Calculated properties

Calculations on Pd<sub>2</sub>Zn<sub>3</sub> (R-3m) with r²SCAN yield a cell parameter a of 4.196 Å, a c of 13.81 Å, a ρ of 9.673 g/cm^3 and a mean NN distance of 2.587 Å.
Measurements on unstrained SrC2 (C11, CaC2 type, I4/mmm) find a = 4.1, c = 6.68 Å. Measurements on unstrained SrC2 (I4/mmm) find a density of 3.26 g/cm³ (X-ray density). With HSE06, we obtain for tetragonal SrC2 (I4/mmm) (-3% biaxial strain in the (001) plane) a cell parameter a of 3.988 Å, a c of 6.833 Å, a ρ of 3.413 g/cm^3, a mean NN distance of 1.764 Å, a shortest C–neighbor distance in the first coordination shell of 1.251 Å and a longest C bond length in the first coordination shell of 1.251 Å.
In experiments on unstrained HfS2 (hexagonal, P-3m1), the density is 6 g/cm³. In experiments on unstrained HfS2 (octahedral coordination, P-3m1), a = 3.635, c = 5.837 Å. With r2SCAN+D3(BJ), we obtain for 1T-hafnium disulfide (P-3m1) (-1.5% uniaxial strain along [11-20]) a cell parameter a of 3.614 Å, a c of 5.879 Å, a ρ of 6.114 g/cm^3, a mean NN distance of 2.525 Å, a shortest S–neighbor distance in the first coordination shell of 2.525 Å and a longest S bond length in the first coordination shell of 2.538 Å.
Calculations on ScZrRuPt (I-4m2) with PBEsol yield a cell parameter a of 4.577 Å, a c of 6.514 Å, a ρ of 10.52 g/cm^3, a mean NN distance of 2.809 Å and an average distance between Pt and its 8 nearest neighbours of 2.809 Å.